Simulation summary

DFT-HSE06 gives WOBr3 (space group C2/m) a calculated minimum direct energy gap of 1.35 eV.
a learned potential predicts that Y2SiI (space group P63/mmc) (pair: I Si) has an energy cost of the most favorable two-atom site exchange (ML potential) of 1.88 eV and a ML-potential energy of the most stable other small-cell ordering relative to this one of 239 meV/atom.